| formula | case | method | remark | passivation reaction energy (negative if exothermic) exchanging atoms with H$_{2}$ molecules and F$_{2}$ molecules, Fermi level at mid-gap of amorphous InGaZnO$_{4}$ [eV] | passivation reaction energy (negative if exothermic) from HF (Fermi level at mid-gap of amorphous InGaZnO4) [eV] |
|---|---|---|---|---|---|
| V_O defect decorated with H and F in the vicinity of the a-SiO$_{2}$-on-a-InGaZnO$_{4}$ interface (structural model 2) | 3.2 Å into the amorphous InGaZnO4 from interface 1 | DFT (r2SCAN) | one site in one model; a nearby site is lower; a lower state of another sort isn't counted; a lower structure may be missing; not checked against measurements | -5.32 | -2.50 |
| V_O with H and F added, near the amorphous Al$_{2}$O$_{3}$/amorphous InGaZnO$_{4}$ interface | 0.6 Å into the amorphous Al2O3 from interface 1 | HISS | one site in one model; a lower structure may be missing; not checked against measurements | -5.06 | -2.02 |